Relaxed structures from a DFT study of an Al vacancy near the interface of Si3N4 on the polar faces of Al0.25Ga0.75N

They can include metastable forms and reference structures, such as a clean host or a free molecule. Learned potentials proposed many of the starting structures, and made any amorphous part.

A periodic cell (Al39Ga110H42N292Si100, charge +1), relaxed in HSE06:
583
Lattice="11.0371 11.4701 0 -11.9201 11.4701 0 -0.3003 -0.2072 23.7841" pbc="T T T"
H -4.134 10.277 0.009
H 7.576 10.223 0.051
N 0.034 6.673 0.511
N -1.727 12.684 0.47
N -0.404 18.105 0.542
N -2.316 4.434 0.668
N -7.213 11.069 0.75
N -2.753 15.891 0.676
N 0.754 3.655 0.804
N 2.125 8.909 0.841
N -0.913 9.694 0.824
N 4.316 11.076 0.761
N 9.516 12.518 0.756
N -4.938 13.461 0.795
N 6.543 13.455 0.823
N -8.118 14.193 0.807
N 3.385 14.185 0.829
N 0.308 14.997 0.832
N -5.842 16.506 0.754
N 5.646 16.499 0.768
N 1.69 20.374 0.824
N -3.175 7.383 0.914
N -6.238 8.046 0.914
N 5.233 8.04 0.917
N 2.672 17.261 0.947
N -3.646 18.835 0.921
N -1.378 21.115 0.914
N 3.101 5.81 0.968
N -3.994 10.412 0.998
N 7.507 10.386 1.048
N 1.199 11.889 0.952
Ga -3.168 13.971 1.236
Ga -1.329 7.862 1.321
Al -2.21 10.974 1.32
Ga 8.265 14.046 1.29
Ga 2.485 4.114 1.449
Ga -0.521 4.868 1.392
Ga -3.644 5.586 1.444
Ga 1.779 7.052 1.357
Al 0.842 10.192 1.42
Ga -5.309 11.745 1.417
Ga 6.117 11.73 1.401
Ga 2.929 12.359 1.431
Al -0.031 13.149 1.351
Ga -6.212 14.705 1.393
Ga 5.237 14.659 1.405
Ga -0.975 16.319 1.401
Ga -4.104 17.032 1.449
Ga 1.35 18.452 1.38
Ga -1.827 19.239 1.357
Al 4.746 6.273 1.464
Ga -7.558 9.315 1.509
Ga 3.893 9.335 1.495
Ga 2.14 15.548 1.461
Al 4.332 17.729 1.458
Ga -4.481 8.624 1.552
Ga 6.952 8.618 1.571
Al 9.231 10.837 1.603
Ga -8.187 12.491 1.559
Al 0.296 21.234 1.609
N -2.253 10.938 3.233
N -3.135 13.981 3.244
N -0.523 4.838 3.314
N -1.377 7.839 3.286
N 0.86 10.076 3.326
N -0.085 13.225 3.267
N 8.349 13.975 3.282
N -6.271 14.781 3.349
N -0.959 16.308 3.311
N -1.815 19.294 3.314
N 0.387 1.689 3.407
N 2.566 4.051 3.4
N -3.655 5.544 3.367
N 4.822 6.321 3.38
N 1.725 7.111 3.364
N -7.578 9.311 3.422
N 3.894 9.317 3.42
N 9.211 10.872 3.426
N -5.399 11.668 3.356
N 6.092 11.655 3.365
N -8.436 12.401 3.387
N 3.053 12.422 3.379
N 5.217 14.785 3.363
N 2.131 15.524 3.403
N -4.101 17.007 3.368
N 4.382 17.794 3.375
N 1.289 18.586 3.367
N 0.434 21.54 3.37
N -4.53 8.611 3.453
N 6.936 8.593 3.474
Ga 0.785 3.46 3.929
Al 3.024 5.823 3.913
Ga -0.929 9.638 3.929
Ga 1.247 11.911 3.915
Ga -1.821 12.709 3.942
Ga -4.924 13.481 3.933
Ga 6.559 13.468 3.936
Al 2.607 17.286 3.934
Ga -1.341 1.249 3.97
Ga -2.27 4.279 3.964
Ga -0.036 6.59 3.989
Ga -3.138 7.332 3.979
Al -6.248 8.06 4.025
Al 5.198 8.067 4.029
Al 2.133 8.847 3.995
Ga -4.015 10.426 3.976
Ga 7.409 10.409 4.046
Ga 4.344 11.139 4.035
Ga -10.265 11.947 4
Ga 3.464 14.217 3.994
Ga -8.038 14.265 4.013
Ga 0.363 14.979 3.971
Ga -2.722 15.747 3.958
Al -5.842 16.523 3.983
Al 5.652 16.515 3.979
Ga -0.475 18.053 4.014
Ga -3.607 18.796 4.004
Al 1.732 20.298 4.049
Ga -1.393 21.077 4.048
Ga -7.112 11.113 4.067
N 2.997 5.834 5.845
N 0.776 3.541 5.927
N -2.231 4.293 5.913
N -0.034 6.554 5.941
N -3.143 7.355 5.913
N -6.284 8.122 5.897
N 5.186 8.118 5.904
N -9.305 8.835 5.923
N 2.162 8.846 5.896
N -0.944 9.646 5.879
N -4.055 10.451 5.92
N -10.199 11.896 5.948
N 1.251 11.926 5.888
N -1.824 12.693 5.89
N 9.642 12.684 5.942
N -4.934 13.42 5.897
N 6.539 13.415 5.909
N -8.027 14.206 5.935
N 3.45 14.214 5.931
N 0.333 15.006 5.92
N -2.669 15.762 5.902
N -5.816 16.501 5.862
N 5.664 16.507 5.862
N 2.557 17.306 5.851
N -3.585 18.82 5.931
N 7.406 10.436 5.975
N -7.102 11.118 5.993
N 4.365 11.123 5.986
N -0.469 18.016 5.953
N -1.367 21.097 5.954
Ga -2.723 2.49 6.528
Ga 2.552 4.047 6.526
Al -0.493 4.792 6.523
Ga -3.603 5.551 6.502
Ga 4.763 6.309 6.521
Al 1.718 7.086 6.488
Ga -1.362 7.866 6.534
Ga -4.496 8.636 6.51
Ga 6.963 8.626 6.535
Al -7.572 9.351 6.548
Al 3.889 9.358 6.528
Ga 0.831 10.139 6.546
Ga -2.263 10.91 6.544
Al -5.363 11.677 6.544
Ga -3.157 13.959 6.517
Ga -6.253 14.72 6.542
Ga 5.226 14.72 6.537
Ga 2.128 15.51 6.529
Al -0.937 16.256 6.533
Ga -4.051 17.014 6.509
Ga 4.336 17.779 6.524
Al 1.284 18.544 6.514
Ga 0.383 1.736 6.555
Ga -10.631 10.13 6.608
Ga 9.202 10.913 6.575
Al 6.094 11.678 6.556
Ga -8.457 12.426 6.599
Ga 3.009 12.427 6.566
Ga -0.056 13.198 6.559
Ga -1.809 19.316 6.574
N -0.487 4.785 8.422
N -3.654 5.55 8.435
N 1.726 7.089 8.378
N -4.531 8.622 8.45
N -7.551 9.322 8.426
N 3.92 9.323 8.416
N -5.381 11.679 8.44
N -0.929 16.25 8.424
N -4.094 17.013 8.438
N 1.286 18.554 8.394
N 0.422 1.69 8.536
N -2.727 2.498 8.469
N 2.614 3.999 8.485
N -6.652 6.309 8.478
N 4.825 6.306 8.477
N -1.373 7.906 8.473
N 6.943 8.613 8.469
N 0.845 10.185 8.517
N -2.267 10.909 8.492
N 9.21 10.901 8.52
N 6.089 11.681 8.453
N -8.487 12.463 8.546
N 2.979 12.465 8.526
N -0.026 13.164 8.526
N -3.164 13.964 8.454
N -6.288 14.745 8.492
N 5.186 14.749 8.493
N 2.168 15.47 8.485
N -1.815 19.364 8.501
N -10.626 10.176 8.559
Ga -2.279 4.307 9.029
Ga -0.039 6.596 9.024
Ga -3.162 7.353 9.018
Al -6.25 8.08 9.037
Al 5.216 8.081 9.035
Ga -2.722 15.771 9.035
Ga -0.478 18.058 9.043
Ga -3.611 18.817 9.033
Ga -1.389 1.231 9.112
Ga 0.842 3.509 9.13
Al -5.371 5.026 9.055
Ga 3.018 5.808 9.09
Ga -9.316 8.841 9.13
Ga 2.151 8.85 9.109
Ga -4.047 10.401 9.09
Ga 7.421 10.401 9.097
Ga -7.162 11.125 9.083
Ga 4.304 11.127 9.072
Ga -1.832 12.698 9.112
Ga -4.938 13.463 9.098
Ga 6.535 13.465 9.1
Al -8.022 14.225 9.114
Al 3.456 14.22 9.107
Ga 0.402 14.975 9.137
Al -5.816 16.496 9.055
Ga 2.584 17.273 9.1
Ga -0.918 9.687 9.19
Al -10.201 11.921 9.184
Al 1.274 11.916 9.168
Ga -1.363 21.153 9.213
N -5.349 4.994 10.947
N -0.017 6.638 10.947
N -3.135 7.377 10.924
N -6.262 8.077 10.92
N 5.207 8.081 10.919
N -5.793 16.464 10.944
N -3.579 18.843 10.935
N -2.282 4.314 10.95
N 2.963 5.838 11.034
N -4.045 10.406 11.049
N -7.21 11.038 11.016
N 4.26 11.042 11.009
N -8.015 14.231 11.009
N 3.46 14.229 11.005
N -2.725 15.777 10.955
N 2.527 17.303 11.042
N -0.458 18.101 10.96
N -1.411 1.291 11.054
N 0.821 3.494 11.129
N -9.292 8.791 11.084
N 2.174 8.803 11.075
N 7.426 10.406 11.055
N -10.229 11.919 11.104
N 1.243 11.917 11.089
N -1.852 12.76 11.052
N -4.88 13.445 11.063
N 6.592 13.446 11.066
N 0.378 14.96 11.13
N -0.922 9.751 11.207
N -1.362 21.217 11.222
Ga -0.51 4.862 11.523
Ga -0.953 16.325 11.533
Al 0.351 1.707 11.647
Al -2.695 2.578 11.567
Ga -3.616 5.617 11.582
Ga -6.692 6.264 11.562
Ga 4.78 6.268 11.552
Ga -1.379 7.895 11.6
Ga -4.492 8.59 11.567
Ga 6.979 8.591 11.565
Al -7.546 9.255 11.611
Al 3.921 9.261 11.601
Ga -5.449 11.631 11.595
Ga 6.019 11.634 11.594
Al -0.088 13.172 11.649
Al -3.133 14.043 11.58
Ga -6.249 14.695 11.631
Ga 5.226 14.695 11.632
Ga -4.063 17.081 11.586
Ga -1.822 19.362 11.609
Al 1.668 7.069 11.674
Ga -8.439 12.433 11.714
Ga 3.03 12.431 11.709
Al 1.23 18.53 11.682
Ga 2.604 4.056 11.78
Ga -2.344 11.022 11.757
Ga 9.128 11.024 11.755
Ga 2.163 15.52 11.786
Ga -10.529 10.107 11.86
Ga 0.94 10.113 11.864
H 0.222 1.52 13.226
H -0.207 12.975 13.228
H -8.181 12.599 13.295
H 3.254 12.592 13.291
N -2.551 2.953 13.368
N 5.013 6.106 13.444
N 6.974 8.276 13.45
N -5.815 11.491 13.425
N 5.645 11.499 13.427
N -2.975 14.414 13.384
N -0.682 5.2 13.451
N -3.4 5.772 13.495
N -6.463 6.097 13.457
N 1.39 7.156 13.546
N -1.488 7.815 13.492
N -4.497 8.276 13.453
N -1.127 16.662 13.456
N -3.848 17.231 13.497
N -1.934 19.273 13.497
N -7.409 8.673 13.555
N 4.049 8.69 13.551
N 0.948 18.616 13.552
N 2.96 4.284 13.652
N -6.336 14.612 13.726
N 5.124 14.61 13.737
N 2.502 15.754 13.662
N -9.861 9.821 13.781
N 1.566 9.835 13.813
N -2.893 11.475 13.807
N 8.569 11.477 13.793
H -0.013 4.539 13.869
Si -2.328 4.566 13.922
H -7.21 9.606 13.946
H 4.258 9.623 13.94
H -5.366 14.866 13.939
H 6.095 14.866 13.947
Si -2.77 16.032 13.932
H -0.464 15.998 13.882
Si -3.081 7.412 14.005
Si -5.982 7.605 14.043
Si 5.481 7.616 14.033
Si -3.533 18.874 14.001
Si -0.217 6.842 14.11
Si -0.661 18.302 14.113
Si -7.359 16.127 14.204
Si 4.103 16.122 14.218
H 0.471 2.67 14.279
Si 2.376 8.351 14.311
H 9.316 10.986 14.336
H 0.007 14.123 14.317
Si 1.954 19.801 14.304
H -2.153 10.984 14.361
Si -6.301 12.825 14.445
Si -4.515 11.195 14.488
Si 6.951 11.199 14.482
Si 5.168 12.831 14.454
Si 8.396 13.2 14.543
Si -3.073 13.197 14.567
N 0.576 3.391 15.002
N 0.109 14.864 15.018
Si 2.191 3.916 15.12
Si -10.534 10.607 15.062
Si 0.896 10.614 15.107
N -4.652 12.861 15.149
N 6.823 12.865 15.146
Si 1.727 15.385 15.128
N -10.348 12.28 15.32
N 1.085 12.285 15.378
N -1.208 22.122 15.438
N -0.806 10.663 15.531
N -2.273 4.31 15.588
N -2.722 15.788 15.6
N -1.359 1.842 15.71
N 5.677 7.664 15.742
N -3.012 7.862 15.711
N -8.525 14.231 15.699
N 2.922 14.228 15.712
N -3.468 19.323 15.705
N -5.783 7.656 15.755
N -4.885 10.185 15.788
N 6.583 10.188 15.781
N -7.246 11.954 15.764
N 4.215 11.962 15.768
N -1.821 13.315 15.772
N -0.384 6.797 15.862
N -7.2 16.325 15.933
N 4.25 16.321 15.949
N -0.838 18.253 15.862
Si -0.063 0.816 16.027
Si -0.85 3.461 16.001
N -8.663 8.043 15.998
N 2.8 8.058 16.004
Si -1.309 14.936 16.032
Si -0.536 12.289 16.135
Si -8.873 12.667 16.119
Si 2.58 12.666 16.144
H -2.425 5.107 16.191
H -2.894 16.579 16.203
N 1.958 5.26 16.254
Si -4.44 8.596 16.288
Si 7.024 8.594 16.273
N 1.494 16.734 16.256
Si -1.67 7.59 16.744
Si -7.1 7.937 16.744
Si 4.368 7.949 16.739
N -10.181 10.03 16.706
N 1.28 10.036 16.746
Si -2.124 19.054 16.731
Si -6.204 10.876 16.769
Si 5.26 10.881 16.765
Si -7.356 14.836 16.825
Si 4.082 14.834 16.845
H -5.489 13.528 16.916
H 5.959 13.544 16.917
Si 3.458 5.413 17.042
Si 0.496 5.76 16.996
Si 0.039 17.228 17.006
Si -0.369 10.21 17.148
Si 2.987 16.882 17.054
Si -0.802 21.674 17.065
N -0.41 4.229 17.44
Si -8.967 9.169 17.421
Si 2.503 9.175 17.441
N -7.236 9.587 17.367
N 4.235 9.593 17.371
N -0.863 15.698 17.474
N -6.207 13.847 17.57
N 5.243 13.855 17.579
N -0.122 0.331 17.739
H -4.683 6.086 17.695
H -5.125 17.544 17.721
N -1.609 20.401 17.738
N -1.181 8.924 17.786
N 2.143 12.846 17.789
N -9.324 12.851 17.759
N -2.084 6.441 17.937
N 4.062 6.721 17.943
N -0.591 11.796 17.86
N -2.529 17.923 17.944
N 3.538 4.03 18.05
N -4.399 8.78 18.005
N 7.069 8.776 17.986
N -5.076 11.603 18.029
N 6.387 11.611 18.011
N 3.604 18.188 17.953
N 3.045 15.497 18.064
H -9.897 12.123 18.155
H 1.59 12.107 18.195
H 8.28 13.66 18.309
N 0.597 6.752 18.436
N 0.152 18.233 18.437
H -3.171 13.632 18.506
Si -3.559 6.02 18.643
Si -4.113 10.373 18.726
Si 7.359 10.377 18.689
Si -3.995 17.492 18.664
N -1.887 2.232 18.83
Si -1.45 3.92 18.85
Si -9.214 14.228 18.761
Si 2.22 14.222 18.795
Si -1.864 15.381 18.912
Si -6.01 12.77 19.002
Si 5.458 12.77 18.997
N -2.277 13.698 18.982
Si -1.126 0.722 19.078
N -3.149 4.451 19.185
Si -0.918 6.52 19.224
N -9.373 8.86 19.163
N 2.101 8.862 19.177
N 8.982 10.704 19.244
N -3.567 15.928 19.211
Si -1.362 18.01 19.223
Si -1.563 12.169 19.271
N -2.507 10.685 19.352
Si -1.812 20.803 19.43
Si -1.374 9.308 19.483
Si -4.981 8.138 19.564
Si 6.49 8.15 19.551
Si 4.265 6.304 19.664
Si 3.82 17.765 19.668
N 1.35 3.079 19.787
Si 1.596 7.282 19.778
N -6.931 11.413 19.809
N 4.529 11.433 19.799
N 0.843 14.523 19.823
Si 1.154 18.756 19.774
N -0.569 4.972 19.904
N -0.999 16.478 19.939
N -8.085 13.77 19.953
N 3.349 13.789 19.99
N -6.497 16.398 20.042
N 4.963 16.395 20.03
N 2.563 5.884 20.11
N -3.989 6.876 20.102
N -6.591 7.943 20.115
N 4.888 7.95 20.112
N 6.635 9.779 20.135
N 2.109 17.354 20.129
N -4.424 18.374 20.112
N -1.591 7.786 20.164
N -4.846 9.768 20.166
N -5.52 13.972 20.228
N 5.941 13.974 20.226
N -2.026 19.291 20.15
Si -4.399 4.085 20.282
N -9.771 11.809 20.319
Si -4.819 15.546 20.296
Si 1.116 4.683 20.44
N -0.033 9.902 20.438
Si -9.77 10.085 20.382
Si 1.711 10.078 20.418
N 1.686 11.805 20.357
N -0.475 21.401 20.391
Si 0.676 16.15 20.465
Si -6.696 9.746 20.634
Si 4.775 9.766 20.633
Si -8.145 12.214 20.628
Si 3.319 12.221 20.649
Si -7.026 14.853 20.604
Si 4.436 14.855 20.616
N -0.474 1.03 20.721
Si 1.145 1.648 20.81
Si 0.679 13.087 20.901
H -0.833 22.233 20.864
H -0.391 10.71 20.958
N -0.94 12.424 20.997
Si -2.79 7.385 21.319
H 0.14 8.22 21.342
Si -3.231 18.917 21.312
H -0.317 19.716 21.337
N 0.689 7.362 21.383
N 0.243 18.866 21.402
N -8.356 9.897 21.502
N 3.14 9.909 21.507
Si 7.242 10.164 21.719
Si -4.219 10.104 21.758
N 7.887 11.864 21.767
Si -1.674 1.36 21.936
H 7.067 12.469 21.858
N -4.156 4.346 22.024
N -3.556 11.761 22.013
N -4.586 15.816 22.038
N 0.756 4.812 22.138
N -1.943 6.039 22.203
N -3.287 8.757 22.174
N 8.213 8.836 22.166
N 5.534 10.191 22.227
N 0.32 16.321 22.184
N -2.391 17.548 22.222
N -1.426 3.045 22.343
N -5.958 10.155 22.253
H -4.369 12.323 22.282
N -7.876 12.414 22.32
N 3.616 12.425 22.328
N -7.436 15.116 22.261
N 4.053 15.129 22.272
N 1.623 2.246 22.378
H -6.038 6.154 22.408
H 5.43 6.157 22.397
Si -2.117 12.742 22.364
N 1.215 13.785 22.392
N -1.823 14.527 22.381
Si -0.166 6.232 22.486
Si -0.623 17.729 22.478
Si -2.546 4.423 22.677
Si -2.974 15.903 22.683
Si -7.441 10.831 22.762
Si 4.052 10.844 22.794
Si -6.181 16.236 22.777
Si 5.308 16.232 22.795
Si 0.355 3.348 22.929
Si -8.539 13.885 22.858
Si 2.971 13.893 22.891
Si -0.081 14.835 22.89
N 9.749 11.962 23.475
H 1.891 8.691 23.605
H -1.253 9.466 23.586
H 1.419 20.139 23.586
H -3.529 7.333 23.689
H -6.501 7.882 23.678
H 4.968 7.883 23.683
H -3.996 18.783 23.696
H -1.775 20.997 23.683
